{"compound": "step in which adsorbed CH3C(O)CHCHCHC and adsorbed O react to give adsorbed CH2C(O)CHCHCHC and adsorbed OH on Rh(211)", "method": "rev-vdW-DF2", "remark": "the barrier may be too low, as DFT didn't follow the whole path", "C-H distance in the transition state (breaking bond) [Å]": 1.44, "H-O distance in the transition state (forming bond) [Å]": 1.19, "magnitude of the transition state's imaginary frequency (rigid slab) [cm-1]": 1157, "net Bader charge on the adsorbate in the transition state [e]": -1.34, "zero-point correction to the forward barrier [eV]": -0.14}
{"compound": "the reaction CH3C(C)NCHC* + O* → CH2C(C)NCHC* + OH* on Ni(111)", "method": "rev-vdW-DF2", "C-H distance in the transition state (breaking bond) [Å]": 1.47, "H-O distance in the transition state (forming bond) [Å]": 1.18, "magnitude of the transition state's imaginary frequency (rigid slab) [cm-1]": 1350, "net Bader charge on the adsorbate in the transition state [e]": -1.44, "zero-point correction to the forward barrier [eV]": -0.14}